{"formula": "Ta₂Si", "sg": "No. 140", "case": "isolated 0.78 nm thick (101) slab, slab of 12 atomic planes cleaved to leave Ta 0.34 Å above the underlying Si plane on each face, conduction along [11̄1̄] at 300 K", "xc": "DFT (r2SCAN)", "remark": "not checked against measurements", "G_ball/W [G₀/nm]": 3.94, "Sharvin conductance per unit cross section GSh/A [×10¹⁵ S/m²]": 0.391, "area-normalized ballistic conductance relative to bulk": 0.854, "conductivity ratio σ/σ_bulk assuming equal, constant relaxation times": 0.445}
{"formula": "CoSi", "sg": "P213", "case": "free-standing 1.75 nm thick (100) film, 32 atomic layers, both faces Co/Si-terminated and cut 0.87 Å above the next Co/Si layer, with 5.2 N atoms/nm² adsorbed in an ordered layer on the top face, 300 K, current along the less conductive in-plane <100> axis", "xc": "PBEsol on rescaled r²SCAN geometries", "remark": "not checked against measurements; functionals differ widely on its moments", "G_ball/W [G₀/nm]": 3.66, "Sharvin conductance per unit cross section GSh/A [×10¹⁵ S/m²]": 0.162, "area-normalized ballistic conductance relative to bulk": 2.14, "conductivity ratio σ/σ_bulk assuming equal, constant relaxation times": 1.56, "majority-spin fraction of the ballistic conductance [%]": 48, "fraction of the adsorbate-free film's ballistic conductance along the same lattice direction": 0.819}
{"formula": "TaN", "sg": "No. 225", "case": "isolated 1.14 nm thick (111) slab, 9-atomic-layer slab, Ta termination on both surfaces, 300 K, current ∥ [12̄1]", "xc": "PBEsol on rescaled r²SCAN geometries", "remark": "not checked against measurements", "G_ball/W [G₀/nm]": 14.1, "Sharvin conductance per unit cross section GSh/A [×10¹⁵ S/m²]": 0.959, "area-normalized ballistic conductance relative to bulk": 0.573, "conductivity ratio σ/σ_bulk assuming equal, constant relaxation times": 0.335}